We ran r²SCAN on a Pt interstitial defect in BN (F-43m) (remark: the guest may have taken a host atom's site) and found that its distance from the Pt atom to its nearest neighbour, B (charge +1) is 1.88 Å, its distance from the Pt atom to its nearest neighbour, B (charge 0) is 1.86 Å and its distance from the Pt atom to its nearest neighbour, N (charge -1) is 1.91 Å.